Simulation summary

reaction Ti(N(CH3)2)4* → Ti(N(CH3)2)3* + N(CH3)2* on Si-terminated C49-TiSi2(021) (axes a < c < b) | harmonic transition-state theory on RPBE//rev-vdW-DF2 | log10(k_rev/s⁻¹) at 300 °C, per site at unit coverages 0.7 | reactive sticking coefficient at 300 °C (log10) -20.7
CNH2(ads) → NH2(ads) + C(ads) on Mo(111) | harmonic transition-state theory on r2SCAN+rVV10//rev-vdW-DF2 (remark: the same calculation in rev-vdW-DF2 missed its lab check on barriers; a lower minimum than the products' lies just after the saddle) | log10(k_rev/s⁻¹) at 300 °C, per site at unit coverages -1.5
the reaction OOH* → OH* + O* on Ru(0001) | harmonic transition-state theory on RPBE//rev-vdW-DF2 (remark: the path may not begin at the reactant's pose; no saddle was found on the path) | log10(k_rev/s⁻¹) at 300 °C, per site at unit coverages -14.6
surface decomposition of SiHBr3* to SiHBr2* + Br* on the Si termination of tetragonal-phase MoSi2(112) | harmonic transition-state theory on RPBE//rev-vdW-DF2 | log10(k_rev/s⁻¹) at 300 °C, per site at unit coverages -4.4 | reactive sticking coefficient at 300 °C (log10) -11.4
Mo(NH3)Cl* → MoCl* + NH3* on the Mo/N-terminated β-Mo2N(001) surface | harmonic transition-state theory on rev-vdW-DF2 (remark: this method missed its lab check on barriers; the program warned about an electronic state) | log10(k_rev/s⁻¹) at 300 °C, per site at unit coverages 4.7
surface reaction SiH2OC(CF3)(CHC(CF3)(O))(ads) → hfac(ads) + SiH2(ads) on Rh(111), hfac: hexafluoroacetylacetonate | harmonic transition-state theory on r2SCAN+rVV10//rev-vdW-DF2 (remark: the same calculation in rev-vdW-DF2 missed its lab check on barriers; a bond is so stretched that an adsorbate may be little more than its pieces; only an estimate, as no saddle converged; the slab's lower magnetic state isn't used; a reactant or product has no intact minimum) | log10(k_rev/s⁻¹) at 300 °C, per site at unit coverages 2.4
elementary step IrCl3* + Zn* → IrCl2* + ZnCl* on Ir(111) | harmonic transition-state theory on r2SCAN+rVV10//rev-vdW-DF2 (remark: the same calculation in rev-vdW-DF2 missed its lab check on barriers; a bond is so stretched that an adsorbate may be little more than its pieces; the saddle is only one stage's, and another may be higher; DFT didn't follow the whole path) | log10(k_rev/s⁻¹) at 300 °C, per site at unit coverages 5.3
reaction CoH(PF3)4* + H* → Co(PF3)4* + H2* on Si-terminated CoSi2(111) | harmonic transition-state theory on optB88-vdW//rev-vdW-DF2 (remark: the same calculation in rev-vdW-DF2 missed its lab check on barriers; the surface itself rearranges; probably too high; only an estimate, as no saddle converged) | log10(k_rev/s⁻¹) at 300 °C, per site at unit coverages 7.1